Mg3ZnO4 in Cmmm | r2SCAN meta-GGA | hole effective mass in the heaviest direction: 4.74 mₑ | energy separation to the next band at the valence band maximum: 0.02 eV | minimum energy separation to the next conduction band for states near the CBM: 3.59 eV | minimum energy spacing between the highest and second-highest valence bands near the band edge: 0.00 eV
Th<sub>2</sub>Sn<sub>2</sub>N<sub>2</sub>S<sub>3</sub> in R-3m, No. 166 | HSE06 hybrid DFT | magnetic moment: 0.00 Bohr magnetons per atom
K<sub>2</sub>PdH<sub>2</sub> in Fdd2, No. 43, gap: G0W0 | the Bethe-Salpeter equation (on r2SCAN's bands) | BSE binding energy of the lowest singlet exciton: 0.700 eV | energy of the first bright exciton relative to the lowest singlet: 26 meV | E(first non-dark singlet) − E(S<sub>1</sub>): 26 meV | total oscillator strength per unit volume of the lowest-energy bright exciton: 2.20 per nm³ | lowest bright exciton oscillator strength for optimally polarised light: 6.6 per nm³ | exciton singlet–triplet splitting: 435.1 meV
CsKCdPb in P21/m | r2SCAN meta-GGA | atomic volume: 43.2 A^3/atom